DFT results

Q: What does HSE06@PBE give for rhombohedral ordered Mg0.5Zn0.5O (space group R-3m) (+2% biaxial strain in the (0001) plane, other dimensions held)?
A: The calculated band gap is 3.90 eV.
In the lab, Mg0.5Zn0.5O (alloy) shows a band gap of 4.5 eV (film, metastable solid solution).

Q: What does DFT-PBEsol give for tetragonal MnCoAl2 (space group P4/mmm) (-2.4% biaxial strain in the (110) plane)?
A: The strain normal to the (110) plane is 2.422 %.

Task: estimate the DFT (r2SCAN) result for rhombohedral ordered Ta0.5Nb0.5C (space group R-3m).
Answer: volume 11.2 Å³/atom

Q: What does PET-OMat-S (machine-learned potential) give for trigonal Cu5FeSe6 (space group P3m1) (+1.5% biaxial strain in the (0001) plane)?
A: The volume is 20.3 Å³/atom.